Computed values

| compound | space group | case | observed | theory | remark | result |
|---|---|---|---|---|---|---|
| La3BiO4S2 | P3m1 | - | - | r2SCAN+rVV10 | - | cell volume per atom 19.4 Å³/atom |
| Ga2Ir2Ru2CsAs2 | P-4m2 | - | - | r²SCAN | - | calculated band gap Eg 0.00 eV |
| Ca2Zr3O8 | P-1 | (10-2) surface | - | r²SCAN | - | surface energy per unit area 1.05 J m-2 |
| NaGe2N3 | Cmc2_1 | - | - | r²SCAN | - | net magnetic moment μ 0.00 μ_B/atom |
| TaAsO4 | I-4 | start: r²SCAN | - | G0W0@r2SCAN | - | smallest direct quasiparticle gap from G0W0 on top of r2SCAN 5.75 eV; offset of the smallest direct gap above the band gap in G0W0 starting from r2SCAN 0.02 eV |
| ScO4N | Cmme | - | - | rev-vdW-DF2 | - | formation energy per atom -1.72 eV/atom |
| cobalt aluminum oxide (CoAlO3) | R-3 | (11-20) facet, NM calculation | - | r²SCAN | - | surface energy per unit area 2.39 J m-2 |
| yttrium bismuth oxide (YBiO4) | P2/c | - | - | the study of doping limits (r2SCAN, against HSE06's band edges) | - | E_CBM − E_pin for n-type doping -0.26 eV; p-type pinning level E_pin − E_VBM 1.22 eV |
| KNa5Ba3O6 | P21/m | - | - | PBE0 | - | net magnetic moment μ 0.00 μ_B/atom |
| CuHg2AlTe4 | Pmn21 | - | - | HSE06 | - | calculated Eg (direct) 1.01 eV |
| ordered K1.5Li2.5Bi | P-3m1 | - | - | GGA-PBEsol | - | net magnetic moment μ 0.00 μ_B/atom |
| intermetallic HfRe2 | P6_3/mmc | - | - | r²SCAN | - | G 81 GPa; E 222 GPa |
| GeTa2O6 | C2/c | - | - | r2SCANh | - | cell volume per atom 12.5 Å³/atom |
| ThCr2Si2-type Ni2LaAs2 | - | - | - | r²SCAN | - | incompressibility 93 GPa |
| tantalum indium telluride (Ta8InTe) | Cmcm | - | - | r2SCAN+rVV10 | - | calculated band gap Eg 0.00 eV |
| titanium tin osmium oxide (Ti7Sn16OsO48) | Cmmm | - | - | HSE06 | the magnetic order is undecided | net magnetic moment μ 0.03 μ_B/atom |
| intermetallic V6CrIr | I4/mmm | - | - | r²SCAN | - | average formation energy E_f for a vacancy set 2.80 eV |
| Ba5B3O9Br | P6_3/m | - | - | r²SCAN | - | density 4.74 g/cm3; formation energy ΔEcp relative to the most competing phases 116 meV/atom; cohesive energy of the solid 5.98 eV/atom |
| barium titanium antimonide (BaTi3Sb4) | Fmmm | - | - | r2SCAN+rVV10 | - | net magnetic moment μ 0.00 μ_B/atom |
| lithium strontium orthosilicate | I-42m | (001) facet | - | r²SCAN | may be polar | surface energy per unit area 2.15 J m-2 |
| Mn8LaSr7Se8O48 | P1 | - | - | r2SCAN+U | - | cell volume per atom 12.6 Å³/atom |
| hafnium zirconium oxide (Hf3ZrO) | Cm | (201) facet | - | r²SCAN | - | surface energy per unit area 2.04 J m-2 |
| cadmium tin iodide (CdSnI4) | P-3m1 | - | - | r2SCAN+rVV10 | - | cell volume per atom 38.0 Å³/atom |
| spinel tricobalt tetraoxide | - | - | density = 6.11 g/cm³ (cubic, 298 K) | r2SCAN+U | - | density 6.05 g/cm3 |
| MgCs2GeCl6 | Amm2 | - | - | r²SCAN | - | cell volume per atom 28.6 Å³/atom |
| SiAs2Te4 | P4_2/m | (100) facet | - | r2SCAN+rVV10 | - | valence band maximum below the vacuum level 5.00 eV |
| Mn2Ta2SiP | Pmc2_1 | - | - | r2SCAN+rVV10 | - | formation energy per atom -0.72 eV/atom |
| TaAsO5 | Ama2 | - | - | r²SCAN | - | formation energy per atom -2.20 eV/atom |
| Hf19C12Te5 | P-62m | - | - | r²SCAN | - | formation energy per atom -0.92 eV/atom |
| beta-lead monoxide | Pbcm | (100) facet | - | r²SCAN | on (100), nearest to O and Pb | kinetic barrier to dissociative adsorption of H2 gas with the r2SCAN meta-GGA 1.3 eV; ETS for H2 dissociation in r2SCAN 1.30 eV |
| barium molybdenum oxide (Ba3MoO6) | P4/m | NM calculation | - | r2SCANh | - | calculated band gap Eg 3.31 eV |
| molybdenum gallium germanide (Mo3Ga2Ge4) | Fdd2 | - | - | r2SCAN+rVV10 | - | formation energy per atom -0.14 eV/atom |